{"compound": "Pb₃ZrTi₂O₉", "space_group": "P4mm, No. 99", "system": "Pb-site Bi (site 3 of 3), 1 out of 6", "method": "DFT (PBE)", "remark": "doubtful", "total magnetic moment per cell [Bohr magnetons]": 0.251, "largest atomic spin magnetic moment [Bohr magnetons]": 0.053}
{"compound": "M'-YTaO₄", "system": "neutral vacant Ta site, 24 atoms/cell", "method": "DFT (PBE)", "remark": "doubtful", "total magnetic moment per cell [Bohr magnetons]": 3.083, "largest atomic spin magnetic moment [Bohr magnetons]": 0.890}
{"compound": "Sr₃P₄", "space_group": "Cc, No. 9", "system": "P-site S (8-fold site), 1 out of 16", "method": "DFT (PBE)", "remark": "doubtful", "total magnetic moment per cell [Bohr magnetons]": 0.340, "largest atomic spin magnetic moment [Bohr magnetons]": 0.047}
{"compound": "scheelite-type SrMoO₄", "system": "neutral vacant Sr site, 24 atoms/cell", "method": "optB88-vdW+U", "total magnetic moment per cell [Bohr magnetons]": 2, "largest atomic spin magnetic moment [Bohr magnetons]": 0.356}